DFT results

Crystal & Symmetry & Theory & Result \\
\hline
Ni3Cu & R-3m & r2SCAN & bulk modulus K 204 GPa \\
Heusler Co2MnSi & Fm-3m & r2SCAN & G 129 GPa; modulus of elasticity 328 GPa; Poisson's coefficient ν 0.27; ρ_calc 7.66 g cm⁻³; bulk modulus −V(∂P/∂V) 238 GPa; universal anisotropic index 0.53 \\
ZnFe2F6 (zinc iron fluoride) & P4_2/mnm, No. 136 & r2SCAN+U shifted to the HSE06 gap & index of refraction at 589 nm for light polarized perpendicular to the c-axis 1.55; index of refraction along c at a wavelength of 589 nm 1.56 \\
Sr6Ge2ON & Fm-3m, No. 225 & r2SCAN+rVV10 & ε2^inter(0.5 eV) 9.1; ε2^inter(0.75 eV) 4.4; ε2^inter(1 eV) 3.4; ε2^inter(1.25 eV) 1.8; ε2^inter(1.5 eV) 1.5; ε2^inter(2 eV) 1.6 \\
ordered CaNi2Ge0.5Si1.5 & P-4m2, No. 115 & r2SCAN & hyperbolic window width 0.00 eV; absorptive part ε2 of the interband dielectric function averaged from 800 to 2500 nm 40 \\
V4Fe3Co & P4/mmm & r2SCAN & V–Fe nearest-neighbor distance 2.50 angstrom; V–Co nearest-neighbor distance 2.51 angstrom \\
Cd2VO3(PO4) & Cm, No. 8 & r2SCAN & avg. Bader vol. (Cd) 15.0 Å3; avg. Bader vol. (V) 7.4 Å3; avg. Bader vol. (P) 2.8 Å3; avg. Bader vol. (O) 15.1 Å3 \\
CsSeCN & Pnma, No. 62 & r2SCAN+rVV10 & linear pressure coefficient of Eg -95.1 meV/GPa; theoretical bandgap volume deformation potential αV 1.53 eV; theoretical logarithmic volume derivative of the minimum direct bandgap 1.56 eV; bulk modulus −V(∂P/∂V) 16.1 GPa \\
Ca(HSeO4)2·H2O & P2_1/c, No. 14 & r2SCAN+rVV10 shifted to the HSE06 gap & n∞ 1.68; ε∞ 2.84; RI at 589 nm 1.70; long-wavelength Δn 0.041; birefringence value (Δn) at λ = 589 nm 0.042; Abbe value 58 \\
CuZn2IrO6 (copper zinc iridium oxide) & P2_1/c, No. 14 & r2SCAN & VB1–VB2 splitting in the spin channel of the VBM 0.12 eV \\
C12H20MnN6O8S2 & C2/m, No. 12 & r2SCAN+rVV10 & magnitude of the S quadrupole coupling constant 35.1 MHz; highest-frequency S NQR line 17.6 MHz \\
wurtz-kesterite Li2ZnSnS4 & - & r2SCAN & C44 21.2 GPa; C55 19.4 GPa; C66 16.3 GPa; C15 -0.3 GPa; C25 -0.1 GPa; C35 0.4 GPa \\